Crystal; Case; Theory; Remark; ¹¹⁵In NMR quadrupolar coupling parameter C_Q [MHz]
amorphous InGaZnO4; "In atom (bonded to 6 O; to 5 O without the defect; 2.58 Å from the defect) at interstitial H (charge +1; as a hydroxyl; nearest metals Zn at 2.5 Å, Zn at 2.5 Å, In at 2.6 Å, Zn at 2.7 Å and Ga at 3.1 Å)"; LAK on r²SCAN geometries; "such values missed their lab check, which had only other elements; a learned potential made the glass; includes a lasting rearrangement of the glass"; -131